Cl interface diffusion at the Rh(111) ∥ TaN(0001) CSL interface (WC-type TaN, N termination), matched at 16:13 surface cells, rotated by 13.9°, TaN strained by 1.5% and 1.5% / GGA-PBEsol (remark: the same calculation in r2SCAN missed its lab check; an idealized interface) / energy of the substitutional Cl above the most stable state of Cl there: 0.00 eV / energy of the pair of substitutional Cl and a vacancy on Rh sites above the most stable state of Cl there: 0.06 eV
Cl diffusion along the coincidence interface of Cu(001) with TiN(001), matched at 13:9 surface cells, rotated by 33.7°, TiN strained by 1.5% and 1.5% / GGA-PBEsol (remark: the same calculation in r2SCAN missed its lab check; an idealized interface) / energy of the substitutional Cl above the most stable state of Cl there: 0.05 eV / energy of the pair of substitutional Cl and a vacancy on Cu sites above the most stable state of Cl there: 0.00 eV / energy of the Cl interstitial or interstitialcy above the most stable state of Cl there: 0.57 eV